DFT results

Formula	Symmetry	System	Functional	Remark	Result
clean GaAs(110) slab	-	band of the Ga-Cl stretch of Cl bonded to Ga (one mode per cell) at the reacting site after the step MoO2Cl2 → MoO2Cl* + Cl*, 1.4 nm² supercell	rev-vdW-DF2	the product may have lower forms	harmonic wavenumber 348 cm-1
BN	F-43m, cubic	substitutional vanadium on the boron site, charge 0, spin 1, about Td symmetry, nucleus: N with 4 B at 1.54 to 1.57 Å, 3.98 Å from the atom with the most spin, mean of 12 alike	DD-PBE0 on HSE06 geometries	-	isotropic ¹⁴N hyperfine coupling a 0.33 MHz; axial ¹⁴N hyperfine coupling b (A∥ = a + 2b) 0.10 MHz; quadrupole coupling eQVzz/h of ¹⁴N -0.37 MHz; net spin on the atom (in its Voronoi cell) 0.001 electrons
SiO2(101) (α-cristobalite, 4.9 single silanols/nm²)	-	band of the Ru-C stretch of CH bonded to two C and Ru (one mode per cell) at the reacting site before the step O-Ru(C5H5)* + H2O + H2O → O-Ru(OH)* + CpH + H2O (earlier: RuCp2 binds at O-H and loses Cp as CpH), 1.6 nm² supercell	r2SCAN+rVV10	-	mean length of the stretching bonds 2.085 Å; Cartesian force constant between the bond's two atoms (along the bond) 9.7 eV/Å²
sphalerite-type ZnS(110) with one H2S for each top-layer Zn, one third of them dissociated into SH and H	-	surface S atom (bonded to 2 H; donating an H bond to S; 1.9 Å above the adsorbate-free surface's top heavy atom) beside reacted HCl (split into Cl (on Zn) and H (on S)), 0.82 nm⁻² coverage	r2SCAN ΔSCF on r2SCAN+rVV10 geometries	its lab check passed, but had no case like this; the surface is metastable, as it has a lower form; other products may be lower	core-level S 2p3/2 binding energy (from the vacuum level of the adsorbate-free surface, calibrated to one measured line) 168.00 eV; core-level S 2p3/2 binding-energy shift (relative to the substrate's own line) 1.63 eV; initial-state part of the S 2p3/2 shift (relative to the substrate's own line) -0.05 eV; final-state (screening) part of the S 2p3/2 shift (relative to the substrate's own line) 1.68 eV